First-principles data

formula  system  method  remark  result
a-HfO$_2$ slab with 6.7 surface OH per nm²  reaction O-H* + HfCp(NMe2)3 → O-Hf(C5H5)(NMe2)2* + HNMe2 (HfCp(NMe2)3 = (cyclopentadienyl)tris(dimethylamido)hafnium) at a full inhibitor layer of trimethoxy(phenyl)silane (bound by SiPh(OMe)3 + H* → SiC8H11O2* + CH4O; 2.5 per nm²), less one molecule per cell,, 1.19 nm² cell  optB88-vdW//r2SCAN+rVV10  not checked against measurements; a surface atom is drawn up, over an unknown barrier; one patch of a glass that a learned potential made; the reference layer relaxed to a lower form  reaction energy (from the separated reactants to the adsorbed products) -1.01 eV; reaction energy (from the separated reactants to the separated products) -0.74 eV
bare copper(111)  tricarbonyl(1,3-cyclohexadiene)ruthenium adsorbed on a full inhibitor layer of butanethiol (bound by BuSH → C4H9S* + ½ H2; 6.1 per nm²), less one molecule per cell,, 1.48 nm² cell  transition-state theory on optB88-vdW//r2SCAN+rVV10  not checked against measurements; with estimated vibrations  log10 of the rate constant of molecular desorption in s⁻¹ (150 °C) 9.9; log10 of the rate constant of molecular desorption in s⁻¹ (250 °C) 11.4; log10 of the rate constant of molecular desorption in s⁻¹ (350 °C) 12.5
bare tungsten(110)  reaction Mo(C6H6)2 → C12H11Mo* + H* (by C-H scission) at a full inhibitor layer of aniline (bound by aniline → C6H6N* + ½ H2; 2.7 per nm²), 1.48 nm² cell  r2SCAN+rVV10  not checked against measurements; a structure isn't fully relaxed; the inhibitors move aside, over an unknown barrier  transition-state energy (relative to the separated reactants) 0.44 eV; shift of the transition-state energy by the inhibitor (inhibited less uninhibited surface, each at its best site) 4.29 eV; reaction energy (from the separated reactants to the adsorbed products) -0.70 eV
pristine (100) surface of TiN  reaction Ru(EtCp)2 → C14H17Ru* + H* (by C-H scission, on the surface's metal atoms; Ru(EtCp)2 = bis(ethylcyclopentadienyl)ruthenium) at a full inhibitor layer of phenylphosphonic acid (bound by PhPO3H2 → PC6H6O3* + ½ H2; 4.5 per nm²), 1.78 nm² cell  r2SCAN+rVV10  not checked against measurements; from a constrained structure, not a true saddle  transition-state energy (relative to the separated reactants) 2.94 eV; shift of the transition-state energy by the inhibitor (inhibited less uninhibited surface, each at its best site) 2.62 eV
a-SiO$_2$ slab with 4.1 surface OH per nm²  reaction O-H* + Ir(MeCp)(chd) → O-Ir(MeCp)(chd·H)* (Ir(MeCp)(chd) = (1,3-cyclohexadiene)(methylcyclopentadienyl)iridium), 1.45 nm² cell, gas at 10 Pa  transition-state theory on rev-vdW-DF2//r2SCAN+rVV10  this method missed its lab check on sticking probabilities; one patch of a glass that a learned potential made; the product can fall back, so it assumes a further step that takes 1 s; the saddle may be that of another motion; the slab has a lower form; with estimated vibrations  log10 of the net rate per site in s⁻¹, ignoring competing reactions (150 °C) -5.3; log10 of the net rate per site in s⁻¹, ignoring competing reactions (250 °C) -7.2; log10 of the net rate per site in s⁻¹, ignoring competing reactions (350 °C) -8.5; log10 of the net rate per site in s⁻¹, ignoring competing reactions (450 °C) -9.4
amorphous Al2O3 with 7.2 OH per nm²  reaction ZnEt2 → ZnEt* + Et* (ZnEt2 = diethylzinc), 1.11 nm² cell  HSE06-D3(BJ)//r2SCAN+rVV10  not checked against measurements; one patch of a glass that a learned potential made; other bonds change too; the slab has a lower form  reaction energy (from the separated reactants to the adsorbed products) -0.32 eV
Si(100)-(2×1) surface with one NH$_2$ and one H per dimer and all NH$_2$ groups aligned on one side of the row  reaction N-H* + Hf(MeCp)2Me(OMe) → N-Hf(MeCp)2Me* + MeOH (Hf(MeCp)2Me(OMe) = methoxo(methyl)bis(methylcyclopentadienyl)hafnium), 1.18 nm² cell  r2SCAN+rVV10  not checked against measurements  reaction energy (from the separated reactants to the adsorbed products) -0.06 eV; reaction energy (from the separated reactants to the separated products) 0.41 eV; reaction energy (from the separated reactants to the separated products, with the surface annealed) 0.16 eV; desorption energy of the gaseous product 0.47 eV
bare ruthenium(0001)  reaction [C4H11O3Si]H* + HfCp(NMe2)3 → [C4H11O3Si]Hf(C5H5)(NMe2)2* + HNMe2 (HfCp(NMe2)3 = (cyclopentadienyl)tris(dimethylamido)hafnium) at a full inhibitor layer of butyltrihydroxysilane (bound by Si(nBu)(OH)3 → SiC4H11O3* + ½ H2; 5.1 per nm²), 1.57 nm² cell, gas at 10 Pa  transition-state theory on optB88-vdW//r2SCAN+rVV10  not checked against measurements; from a constrained structure, not a true saddle; the final products' energy is unknown; with estimated vibrations  log10 of the net rate per site in s⁻¹, ignoring competing reactions (150 °C) -44.6; log10 of the net rate per site in s⁻¹, ignoring competing reactions (250 °C) -37.4; log10 of the net rate per site in s⁻¹, ignoring competing reactions (350 °C) -32.5
native oxide of Co metal (wurtzite CoO(0001) model, 5.7 bridging OH groups per nm²)  reaction O-H* + MoO2Cl2 → O-MoO2Cl* + HCl at a full inhibitor layer of acetylacetone (enol) (bound by Hacac + OH* → C5H7O2* + H2O; 2.8 per nm²), less one molecule per cell,, 1.40 nm² cell  r2SCAN+rVV10  not checked against measurements; from a constrained structure, not a true saddle; other bonds change too; the true top may be higher  transition-state energy (relative to the separated reactants) -2.09 eV; shift of the transition-state energy by the inhibitor (inhibited less uninhibited surface, each at its best site) -0.45 eV
hydroxylated monoclinic ZrO$_2$ (-111) surface with a bridging OH density of 4.5 nm⁻²  reaction [C2H3O2]* + HfCl4 → Cl* + [C2H3O2]HfCl3* at a full inhibitor layer of acetic acid (bound by AcOH + OH* → C2H3O2* + H2O; 4.5 per nm²), less one molecule per cell,, 1.33 nm² cell, gas at 10 Pa  transition-state theory on HSE06-D3(BJ)//r2SCAN+rVV10  not checked against measurements; a higher saddle may lie on the way; an unconfirmed saddle; with estimated vibrations  Arrhenius activation energy of the reaction from the adsorbed state (250 °C) 0.26 eV; log10 of the rate constant of the reaction from the adsorbed state in s⁻¹ (250 °C) 10.6; log10 of the forward rate per site in s⁻¹, ignoring the reverse reaction (250 °C) 4.1
amorphous Si$_3$N$_4$ slab terminated by F (4.3 per nm²) and NH (4.3 per nm²)  reaction N-H* + Ru(dmbd)(CO)3 → N-Ru(CO)3(dmbd·H)* (Ru(dmbd)(CO)3 = tricarbonyl(2,3-dimethylbutadiene)ruthenium), 1.16 nm² cell  r2SCAN+rVV10  this method missed its lab check on barriers; its edge-sharing tetrahedra may be unusually reactive; one patch of a glass that a learned potential made; the slab has a lower form  activation barrier (from the adsorbed state) 1.89 eV; transition-state energy (relative to the separated reactants) 1.09 eV
amorphous MoO$_3$, OH coverage 4.1 nm⁻² (native MoOx model)  reaction O-H* + Ru(EtCp)(dmpd) → O-Ru(dmpd)* + EtCpH (Ru(EtCp)(dmpd) = (2,4-dimethylpentadienyl)(ethylcyclopentadienyl)ruthenium), 1.46 nm² cell, gas at 10 Pa  transition-state theory on r2SCAN+rVV10  this method missed its lab check on sticking probabilities; a spin crossing wasn't calculated; an approximate top, which may be no true saddle; an electron probably moves on adsorption; its electronic state is in doubt; one patch of a glass that a learned potential made; the adsorbed molecule is an ion; the path was followed in a higher electronic state; with estimated vibrations  log10 of the net rate per site in s⁻¹, ignoring competing reactions (150 °C) -6.8; log10 of the net rate per site in s⁻¹, ignoring competing reactions (250 °C) -3.3; log10 of the net rate per site in s⁻¹, ignoring competing reactions (350 °C) -1.5; log10 of the net rate per site in s⁻¹, ignoring competing reactions (450 °C) -1.4